DFT results

tetragonal Cs$_{3}$Mn$_{2}$Br$_{7}$ in I4/mmm, no. 139 by r2SCAN+U+rVV10 => 5p orbital population per Cs atom (occupied states) 6.0, occupied Cs 5p band centre relative to the VBM -6.66 eV, 3d orbital population per Mn atom (occupied states) 5.2, occupied Mn 3d band centre relative to the VBM -2.98 eV, 4p orbital population per Br atom (occupied states) 5.7, occupied Br 4p band centre relative to the VBM -1.35 eV
monoclinic Rb$_{2}$AuIBr$_{6}$ in P2$_{1}$/c, no. 14 by r2SCAN+rVV10 => computed min. direct gap 1.26 eV, computed band gap including spin-orbit coupling 1.06 eV
monoclinic MnBr$_{2}$·4H$_{2}$O in P2$_{1}$/c, no. 14 by r2SCAN+U+rVV10 => m$_{h}$* along b 25 m_0
Y2AuAl3 in Cm by r2SCAN meta-GGA => Y-4d N(E$_{F}$) per eV per Y atom 0.83, Au-5d N(E$_{F}$) per eV per Au atom 0.084, Al-3p N(E$_{F}$) per eV per Al atom 0.25